formula; system; theory; remark; result
polar orthorhombic (Pca21) Hf0.5Zr0.5O2 with Pr on 18.8% of the cation sites and compensating vacancies on 4.69% of the O sites; stress-free, one quasi-random Hf13Zr13Pr6O61 cell, single domain, axis 1 the long one and 3 along the polarization as counted from fluorite; r²SCAN+rVV10; the polar phase is strongly distorted; "clamped-ion piezoelectric constant e33 0.34 C/m²; internal-strain part of the piezoelectric constant e33 -0.40 C/m²; clamped-ion elastic constant C33 409 GPa"
GaN:P (wurtzite, 8.33% of anion sites substituted); σ = 0, Ga48P4N44 supercell, monodomain; r²SCAN+rVV10; -; "clamped-ion piezoelectric constant e33 -0.86 C/m²; internal-strain part of the piezoelectric constant e33 1.57 C/m²; clamped-ion elastic constant C33 435 GPa"
wurtzite ZnO with 25% Ca on the cation sublattice; (0001) film, -2% biaxial strain, one Zn36Ca12O48 SQS, single-domain; r²SCAN+rVV10; -; "clamped-ion piezoelectric constant e33 -0.61 C/m²; internal-strain part of the piezoelectric constant e33 2.07 C/m²; clamped-ion elastic constant C33 273 GPa"
Pca2₁ ZrO2 with 12.5% Eu on cation sites, compensated by vacancies on 3.12% of O sites; stress-free, one Zr28Eu4O62 SQS, monodomain, 1 = long axis, 3 = polarization direction with fluorite as the nonpolar reference; r²SCAN+rVV10; "a more distorted form of the stress-free polar phase is lower; functionals disagree widely"; "clamped-ion piezoelectric constant e33 0.54 C/m²; internal-strain part of the piezoelectric constant e33 -1.63 C/m²"
polar orthorhombic (Pca21) HfO2 with Sr on 6.25% of the cation sites and Mo on 6.25% of the cation sites; stress-free, one quasi-random Hf28Sr2Mo2O64 cell, single domain, axis 1 the long one and 3 along the polarization as counted from fluorite; r²SCAN+rVV10; -; "clamped-ion piezoelectric constant e33 0.61 C/m²; internal-strain part of the piezoelectric constant e33 -2.43 C/m²; clamped-ion elastic constant C33 443 GPa"
Ba- and Nb-codoped o-ZrO2 (Pca2₁), Ba at 6.25% and Nb at 12.5% of the cation sublattice; stress-free, one Zr26Nb4Ba2O64 SQS, monodomain, 1 = long axis, 3 = polarization direction with fluorite as the nonpolar reference; r²SCAN+rVV10; -; "clamped-ion piezoelectric constant e33 0.64 C/m²; internal-strain part of the piezoelectric constant e33 -2.23 C/m²; clamped-ion elastic constant C33 399 GPa"